sillimanite (Al2SiO5); r2SCAN; energy above hull 0.0 meV/atom; cohesive energy 6.46 eV/atom; density 3.24 g/cm³ [experimental value: density 3.241 g/cm³ (sillimanite, single crystal, 298 K)]
CaPdP2O7 (Imma); r2SCAN; rms displacement at 298 K (P, a) 0.085 Å; rms displacement at 298 K (P, b) 0.080 Å; rms displacement at 298 K (P, c) 0.073 Å; rms displacement at 298 K (O, a) 0.109 Å; rms displacement at 298 K (O, b) 0.096 Å; rms displacement at 298 K (O, c) 0.094 Å